tetragonal In2Pt2Ba (space group I4/mmm); r2SCAN meta-GGA; formation energy -0.79 eV/atom
monoclinic InAuCl4 (space group C2/c); HSE06 hybrid DFT; calculated smallest valence-to-conduction band separation at the same k-point 2.54 eV
BiB3S6 (space group P21/c); r2SCAN meta-GGA; ε_∞ 5.40
triclinic CdLiBS3 (space group P1); G₀W₀@r2SCAN (with r2SCAN's spin-orbit coupling added); calculated minimum direct band gap (G0W0+SOC) 4.69 eV; lowest direct bandgap relative to the fundamental bandgap (one-shot GW with spin-orbit interaction) 0.32 eV
tetragonal Fe2NaAs2 (space group I4/mmm); r2SCAN meta-GGA; volume per atom 19.5 Å³/atom
monoclinic Ba3Ge3F2 (space group C2/m); the learned potential PET-MAD, at its own relaxed structure and not DFT's; V_0 (MLIP-relaxed structure) 28.18 Å³/atom; ML-potential energy of formation for structures optimised with the same potential -1.968 eV/atom; formation energy with respect to competing phases, with relaxations and energies from the same ML interatomic potential 46 meV/atom
tetragonal K4SeS (space group P4/mmm); r2SCAN meta-GGA; theoretical density 2.07 g/cc; formation energy ΔE_cp relative to the most competing phases 3 meV/atom; cohesive energy E_c 2.76 eV/atom
tetragonal Al2Zn2CuIr3 (space group P4/mmm); r2SCAN meta-GGA; theoretical density 13.01 g/cc; formation energy ΔE_cp relative to the most competing phases 23 meV/atom; cohesive energy E_c 5.06 eV/atom; density of states at the Fermi level 0.16 per eV per atom
rhombohedral Ga2SrAs2 (space group R-3m); r2SCAN+rVV10; net spin moment 0.00 μB per atom
CdIn2 (space group I4/mmm), wavelength: 4000, thickness: 10; r2SCAN meta-GGA; volume-normalized absorption cross-section of a small spherical particle in water, averaged over λ = 400–700 nm 3.5 μm² per μm³; volume-normalized absorption cross-section of a small spherical particle in water, averaged over λ = 700–1350 nm 1.0 μm² per μm³; average interband ε_2 from 800 to 2500 nm 42.4
tetragonal Nb4LaO6 (space group P4/mmm); r2SCAN meta-GGA; rms electron velocity at the Fermi level 3.64 10⁵ m/s
Ag2Sb4Te3 (space group P-3m1); r2SCAN meta-GGA; theoretical density 7.25 g/cc; formation energy ΔE_cp relative to the most competing phases 90 meV/atom; cohesive energy E_c 2.52 eV/atom; density of states at the Fermi level 0.54 per eV per atom